{"formula": "bare W(110) surface", "case": "HfCl4 adsorbed on a full inhibitor layer of 1,2-ethanedithiol (bound by ethanedithiol → C2H4* + 2 S* + H2; 2.0 per nm²), less one molecule per cell,, slab cell with a surface area of 1.48 nm²", "xc": "r2SCAN+rVV10", "shortest distance from the molecule's Hf to an inhibitor's S [Å]": 2.69, "shortest distance from the molecule's Cl to the surface's W [Å]": 2.50, "shortest distance from the molecule's Hf to the surface's W [Å]": 2.76, "height of the precursor's Hf above the undisturbed layer's top heavy atom [Å]": 0.6, "net Bader charge of the adsorbed molecule [e]": -0.48}